Simulation summary

the gas-phase dissociative electron attachment e⁻ + SbF5 → SbF4 + F⁻
functional: B2GP-PLYP-D3(BJ)//ωB97X-D3(BJ)
remark: not checked against measurements
thermochemical threshold energy at 0 K: 0.86 eV